DFT results

When a (1 0 0)-oriented surface of Cu2AlBS4 [I-4, no. 82] (7.6 Å thick film) is calculated with r2SCAN+rVV10, the EA is 4.27 eV. We ran HSEsol on a (1 0 1)-oriented surface of AuGaSe2 [P42/m, no. 84] (17.6 Å thick film) and found that its EA is 3.59 eV. We ran HISS on the (100) surface of GeSi2 [P21/m] (11.0 Å film, hydrogen-capped) and found that its EA is 3.35 eV. When a nanosheet of PbZnTe2 [R3m, no. 160] (1 ML) is calculated with r2SCAN+D3(BJ) (remark: doubtful), the EA is 4.08 eV. We ran HISS on a (1 0 0)-oriented surface of MgB2S4 [I4/m, no. 87] (13.5 Å thick film) and found that its EA is 3.47 eV. When a (1 0 0)-oriented surface of Li2SrAsH [Cmcm, no. 63] (8.4 Å thick film) is calculated with SG4, the EA is 2.10 eV. We ran LDA on a sheet of HgI2 [I41/amd] (1 layer) and found that its EA is 4.52 eV. When a (0 1 0)-oriented surface of AcLaS4 [Cm, no. 8] (12.9 Å thick film) is calculated with PBEsol, the EA is 2.87 eV.